Task: estimate the r²SCAN result for Cd1 Na6 Sn2 (C2/m) ((100) plane strained biaxially by -1%).
Answer: longest Na bond length in the first coordination shell 4.032 Å and out-of-plane strain normal to (100) 0.549 %

Q: What does GGA-PBEsol give for Hg1 Na1 (Cmcm) (external pressure of 3 GPa)?
A: The longest Na bond length in the first coordination shell is 4.323 Å and the relative change in volume ΔV/V_0 is -11.45 %.